Task: estimate the transition-state theory on rev-vdW-DF2//r²SCAN+rVV10 result for the reaction C4H10O3P* + H2 → BuPO3H2 + H* at a full inhibitor layer of butylphosphonic acid (bound by BuPO3H2 → PC4H10O3* + ½ H2; 5.4 per nm²) on clean Cu(111) surface (surface cell area 1.48 nm², p = 10 Pa) (remark: r2SCAN+rVV10 missed its lab check on layers' densities and losses; includes a rearrangement of the surface; other bonds change too; the saddle may be that of another motion; the top comes before the co-reactant splits).
Answer: log10 of the net rate per site in s⁻¹, ignoring competing reactions (150 °C) -9.8, log10 of the net rate per site in s⁻¹, ignoring competing reactions (250 °C) -7.4, log10 of the net rate per site in s⁻¹, ignoring competing reactions (350 °C) -5.7 and log10 of the net rate per site in s⁻¹, ignoring competing reactions (450 °C) -4.5

Q: What does transition-state theory on r²SCAN+rVV10 give for the reaction WCl5 → WCl5* (between the inhibitors) at a full inhibitor layer of bis(dimethylamino)dimethylsilane (bound by SiMe2(NMe2)2 → SiC4H12N* + C2H6N*; 1.3 per nm²) on clean W(110) surface (surface cell area 1.48 nm², p = 10 Pa) (remark: not checked against measurements; from a constrained structure, not a true saddle; the adsorbed precursor is ionized, so this holds only at about one per cell; the top may be a constrained point on the way into the layer; with estimated vibrations)?
A: The log10 of the net rate per site in s⁻¹, ignoring competing reactions (250 °C) is 4.1, the log10 of the net rate per site in s⁻¹, ignoring competing reactions (400 °C) is 4.0 and the log10 of the net rate per site in s⁻¹, ignoring competing reactions (550 °C) is 4.0.

Task: estimate the transition-state theory on rev-vdW-DF2//r²SCAN+rVV10 result for the reaction N-H* + HfCl4 → N-HfCl3* + HCl at a full inhibitor layer of butanal (bound by butanal → C4H8O*; 0.9 per nm²) on amorphous Si3N4 with 4.3 NH2 and 4.3 NH per nm² (1.16 nm² cell, gas at 10 Pa) (remark: not checked against measurements; from a constrained structure, not a true saddle; its edge-sharing tetrahedra may be unusually reactive; one patch of a glass that a learned potential made; the slab has a lower form; with estimated vibrations).
Answer: log10 of the net rate per site in s⁻¹, ignoring competing reactions (150 °C) 4.0, log10 of the net rate per site in s⁻¹, ignoring competing reactions (250 °C) 4.1 and log10 of the net rate per site in s⁻¹, ignoring competing reactions (350 °C) 4.1

Task: estimate the transition-state theory on r²SCAN+rVV10 result for the reaction O-H* + Ru(EtCp)(NC4H4) → O-Ru(EtCp)* + pyrrole (Ru(EtCp)(NC4H4) = (ethylcyclopentadienyl)(pyrrolyl)ruthenium) at a full inhibitor layer of (dimethylamino)trimethylsilane (bound by SiMe3(NMe2) + H* → SiC3H9* + C2H7N; 0.7 per nm²) on methylated amorphous SiO2 (a model of SiOCH), with 2.8 Si-CH3 and 1.4 OH per nm² (1.45 nm² cell, gas at 10 Pa) (remark: not checked against measurements; from a constrained structure, not a true saddle; one patch of a glass that a learned potential made; the slab may have a lower form; the true top may be higher; with estimated vibrations).
Answer: log10 of the net rate per site in s⁻¹, ignoring competing reactions (150 °C) -14.5, log10 of the net rate per site in s⁻¹, ignoring competing reactions (250 °C) -11.1 and log10 of the net rate per site in s⁻¹, ignoring competing reactions (350 °C) -8.8

Q: What does transition-state theory on rev-vdW-DF2//r²SCAN+rVV10 give for the reaction Hf(NMe2)4 → Hf(NMe2)3* + NMe2* (Hf(NMe2)4 = tetrakis(dimethylamido)hafnium) at a full inhibitor layer of acetylacetone (enol) (bound by Hacac → C5H7O2* + ½ H2; 2.7 per nm²), less one molecule per cell, on clean Co(0001) surface (surface cell area 1.47 nm², p = 10 Pa) (remark: not checked against measurements; an unconfirmed saddle; the inhibitors move aside, over an unknown barrier; the product can fall back, so it assumes a further step that takes 1 s; with estimated vibrations)?
A: The log10 of the net rate per site in s⁻¹, ignoring competing reactions (150 °C) is -11.5, the log10 of the net rate per site in s⁻¹, ignoring competing reactions (250 °C) is -12.8 and the log10 of the net rate per site in s⁻¹, ignoring competing reactions (350 °C) is -13.7.

Q: What does transition-state theory on r²SCAN+rVV10 give for the reaction [C5H4N]* + Mo(PhEt)2 → [C5H4N]Mo(PhEt)* + PhEt (Mo(PhEt)2 = bis(ethylbenzene)molybdenum) at a full inhibitor layer of pyridine (bound by pyridine → C5H4N* + ½ H2; 4.6 per nm²) on clean Mo(110) surface (surface cell area 1.54 nm², p = 10 Pa) (remark: not checked against measurements; a structure isn't fully relaxed; from a constrained structure, not a true saddle; with estimated vibrations)?
A: The log10 of the net rate per site in s⁻¹, ignoring competing reactions (150 °C) is -26.8, the log10 of the net rate per site in s⁻¹, ignoring competing reactions (250 °C) is -22.1 and the log10 of the net rate per site in s⁻¹, ignoring competing reactions (350 °C) is -18.8.

Task: estimate the transition-state theory on HSE06-D3(BJ)//r²SCAN+rVV10 result for the reaction C4H10O3P* + H* → C4H10 + HO3P* at a full inhibitor layer of butylphosphonic acid (bound by BuPO3H2 + OH* → PC4H10O3* + H2O; 5.4 per nm²) on a-Al2O3 (7.2 OH/nm²) (1.11 nm² of surface per supercell) (remark: r2SCAN+rVV10 missed its lab check on layers' densities and losses; a higher saddle may lie on the way; one patch of a glass that a learned potential made; other bonds change too; the loss may only thin the layer; the slab has a lower form; with estimated vibrations).
Answer: log10 of the net rate per site in s⁻¹, ignoring competing reactions (150 °C) -28.5, log10 of the net rate per site in s⁻¹, ignoring competing reactions (250 °C) -20.5, log10 of the net rate per site in s⁻¹, ignoring competing reactions (350 °C) -15.2 and log10 of the net rate per site in s⁻¹, ignoring competing reactions (450 °C) -11.3

Q: What does transition-state theory on r²SCAN+rVV10 give for the reaction [C6H5N]H* + MoCp2H2 → [C6H5N]MoH(C5H5)2* + H2 (MoCp2H2 = bis(cyclopentadienyl)dihydridomolybdenum) at a full inhibitor layer of aniline (bound by aniline → C6H6N* + ½ H2; 4.5 per nm²), less one molecule per cell, on clean TiN(100) (surface cell area 1.78 nm², p = 10 Pa) (remark: not checked against measurements; a higher saddle may lie on the way; a spectator ligand has slipped on or left its metal; an unconfirmed saddle; other bonds change too; with estimated vibrations)?
A: The log10 of the net rate per site in s⁻¹, ignoring competing reactions (150 °C) is -38.5, the log10 of the net rate per site in s⁻¹, ignoring competing reactions (250 °C) is -31.3 and the log10 of the net rate per site in s⁻¹, ignoring competing reactions (350 °C) is -26.4.

Task: estimate the transition-state theory on ωB97M-V//r²SCAN+rVV10 result for the reaction O-H* + Ru(tmm)(CO)3 → O-Ru(CO)3(tmm·H)* (Ru(tmm)(CO)3 = tricarbonyl(trimethylenemethane)ruthenium) at a full inhibitor layer of (dimethylamino)trimethylsilane (bound by SiMe3(NMe2) + H* → SiC3H9* + C2H7N; 2.7 per nm²) on a-WO3 with 4.1 OH/nm² (W native oxide model) (surface cell area 1.46 nm², p = 10 Pa) (remark: not checked against measurements; a higher saddle may lie on the way; one patch of a glass that a learned potential made; the product can fall back, so it assumes a further step that takes 1 s; with estimated vibrations).
Answer: log10 of the net rate per site in s⁻¹, ignoring competing reactions (150 °C) -38.9, log10 of the net rate per site in s⁻¹, ignoring competing reactions (250 °C) -34.2 and log10 of the net rate per site in s⁻¹, ignoring competing reactions (350 °C) -30.9

Q: What does transition-state theory on ωB97M-V//r²SCAN+rVV10 give for the reaction Hf(NMe2)4 → HfC8H24N4(H)* (in which the surface's O-H bond parts, with what it took from the surface in brackets; Hf(NMe2)4 = tetrakis(dimethylamido)hafnium) at a full inhibitor layer of ethanol (bound by EtOH + OH* → C2H5O* + H2O; 5.9 per nm²), less one molecule per cell, on amorphous HfO2 with 6.7 OH per nm² (1.19 nm² cell, gas at 10 Pa) (remark: not checked against measurements; a product has no bond to the surface, and might desorb; one patch of a glass that a learned potential made; the product can fall back, so it assumes a further step that takes 1 s; with estimated vibrations)?
A: The log10 of the net rate per site in s⁻¹, ignoring competing reactions (150 °C) is -19.7, the log10 of the net rate per site in s⁻¹, ignoring competing reactions (250 °C) is -19.9 and the log10 of the net rate per site in s⁻¹, ignoring competing reactions (350 °C) is -20.1.

Q: What does transition-state theory on r²SCAN+rVV10 give for the reaction Hf(NMe2)4 → C8H23HfN4* + H* (by C-H scission; Hf(NMe2)4 = tetrakis(dimethylamido)hafnium) at a full inhibitor layer of 3-hexyne (bound by hexyne → C6H9* + ½ H2; 3.0 per nm²), less one molecule per cell, on clean Pt(111) surface (surface cell area 1.67 nm², p = 10 Pa) (remark: not checked against measurements; assumes that the H is carried off; with estimated vibrations)?
A: The log10 of the net rate per site in s⁻¹, ignoring competing reactions (150 °C) is 2.1, the log10 of the net rate per site in s⁻¹, ignoring competing reactions (250 °C) is 0.5 and the log10 of the net rate per site in s⁻¹, ignoring competing reactions (350 °C) is -0.5.

Q: What does transition-state theory on rev-vdW-DF2//r²SCAN+rVV10 give for the reaction [C4H9S]* + Ru(EtCp)(dmpd) → dmpd* + [C4H9S]Ru(EtCp) (Ru(EtCp)(dmpd) = (2,4-dimethylpentadienyl)(ethylcyclopentadienyl)ruthenium) at a full inhibitor layer of butanethiol (bound by BuSH → C4H9S* + ½ H2; 5.7 per nm²), less one molecule per cell, on clean Ru(0001) surface (surface cell area 1.57 nm², p = 10 Pa) (remark: not checked against measurements; a higher saddle may lie on the way; from a constrained structure, not a true saddle; the separated products may be too high; with estimated vibrations)?
A: The log10 of the net rate per site in s⁻¹, ignoring competing reactions (150 °C) is -37.0, the log10 of the net rate per site in s⁻¹, ignoring competing reactions (250 °C) is -29.4 and the log10 of the net rate per site in s⁻¹, ignoring competing reactions (350 °C) is -24.5.

Q: What does transition-state theory on optB88-vdW//r²SCAN+rVV10 give for the reaction O-[C4H12NSi]* + Hf(NMe2)4 → O-Hf(NMe2)3* + [C4H12NSi]NMe2* (Hf(NMe2)4 = tetrakis(dimethylamido)hafnium) at a full inhibitor layer of bis(dimethylamino)dimethylsilane (bound by SiMe2(NMe2)2 + H* → SiC4H12N* + C2H7N; 2.0 per nm²) on amorphous TiO2 with 4.1 OH per nm² (1.46 nm² cell, gas at 10 Pa) (remark: not checked against measurements; from a constrained structure, not a true saddle; one patch of a glass that a learned potential made; the product can fall back, so it assumes a further step that takes 1 s; the true top may be higher; with estimated vibrations)?
A: The log10 of the net rate per site in s⁻¹, ignoring competing reactions (150 °C) is -7.8, the log10 of the net rate per site in s⁻¹, ignoring competing reactions (250 °C) is -9.9 and the log10 of the net rate per site in s⁻¹, ignoring competing reactions (350 °C) is -11.4.

Task: estimate the transition-state theory on ωB97M-V//r²SCAN+rVV10 result for the reaction PH3 → PH2* + H* (opening one of the surface's Si-Si bonds) on H-terminated Si(100)-(2×1), one H per surface dimer atom (surface cell area 1.18 nm², p = 10 Pa) (remark: r2SCAN+rVV10 missed its lab check on sticking probabilities; the product can fall back, so it assumes a further step that takes 1 s).
Answer: log10 of the net rate per site in s⁻¹, ignoring competing reactions (150 °C) -17.4, log10 of the net rate per site in s⁻¹, ignoring competing reactions (250 °C) -13.9, log10 of the net rate per site in s⁻¹, ignoring competing reactions (350 °C) -11.4 and log10 of the net rate per site in s⁻¹, ignoring competing reactions (450 °C) -9.6